DFT results

DFT-r2SCAN gives Au1 Ba2 In4 Li1 [#38] a mass density of 6.659 g/cm3, a mean nearest-neighbour distance of 2.971 Å, an a-axis length of 8.147 Å, a lattice parameter b of 4.572 Å, a c-axis length of 12.56 Å and a ⟨d⟩ from the Ba site to its 13 NNs of 3.765 Å.

DFT-r2SCAN predicts that ordered Rb0.5Li1.5S [#12] has a mass density of 2.289 g/cm3, a mean nearest-neighbour distance of 2.512 Å, an a-axis length of 15.98 Å, a lattice parameter b of 4.148 Å, a c-axis length of 8.179 Å and a β (conventional cell) of 114.2 deg.

DFT-r2SCAN gives Lu2 S7 Zr2 [#227] a mass density of 4.964 g/cm3, a mean nearest-neighbour distance of 2.592 Å, an a-axis length of 12.65 Å and a ⟨d⟩ from the Lu site to its 8 NNs of 2.918 Å.

r²SCAN+D3(BJ) predicts that C14H8Te2 [#14] has a mass density of 2.318 g/cm3, a mean nearest-neighbour distance of 1.243 Å, an a-axis length of 11.96 Å, a c-axis length of 8.602 Å and a β (conventional cell) of 109.8 deg.

DFT-r2SCAN gives Ag1 Al3 Cu3 [#1] (ordering with P1 symmetry, 42% of pairs unlike) a mass density of 6.559 g/cm3, a mean nearest-neighbour distance of 2.580 Å, an a-axis length of 5.944 Å, a lattice parameter b of 6.005 Å and a c-axis length of 6.043 Å.

DFT-PBEsol gives EuNi4Sb2 [P42/mnm] a mass density of 9.262 g/cm3, a mean nearest-neighbour distance of 2.566 Å, an a-axis length of 7.560 Å, a c-axis length of 3.954 Å and a closest interatomic contact involving nickel of 2.472 Å.

DFT-r2SCAN gives La2 Ni1 O6 V1 [#148] (remark: not the ground state) a mass density of 6.809 g/cm3, a mean nearest-neighbour distance of 2.037 Å, an a-axis length of 5.570 Å, a c-axis length of 13.16 Å and a ⟨d⟩ from the V site to its 6 NNs of 1.930 Å.

rVV10 predicts that C6 F1 I2 N3 O6 [#5] has a mass density of 2.803 g/cm3, a mean nearest-neighbour distance of 1.392 Å, an a-axis length of 10.51 Å, a lattice parameter b of 8.704 Å, a c-axis length of 6.333 Å and a β (conventional cell) of 99.11 deg.

DFT-PBEsol predicts that Y2Zn2In [P4/mbm] has a mass density of 6.412 g/cm3, a mean nearest-neighbour distance of 2.754 Å, an a-axis length of 7.119 Å, a c-axis length of 4.327 Å and a mean distance between the Zn site and its first-shell neighbors of 2.494 Å.

DFT-r2SCAN predicts that ordered Hf0.75Zr0.25Sb0.5As0.5 [#164] (ordering with P-3m1 symmetry, 5% of pairs unlike) has a mass density of 9.716 g/cm3, a mean nearest-neighbour distance of 2.729 Å, an a-axis length of 3.907 Å and a c-axis length of 26.37 Å.

DFT-PBEsol predicts that B1 Pt4 U1 [#191] has a mass density of 18.00 g/cm3, a mean nearest-neighbour distance of 2.434 Å, an a-axis length of 5.348 Å, a c-axis length of 7.666 Å and a mean distance between the Pt site and its first-shell neighbors of 2.471 Å.

DFT-r2SCAN gives Sc3Au2Zn2Sn2 [Cm] a mass density of 8.410 g/cm3, a mean nearest-neighbour distance of 2.688 Å, an a-axis length of 10.22 Å, a lattice parameter b of 4.532 Å, a c-axis length of 8.613 Å and a β (conventional cell) of 117.4 deg.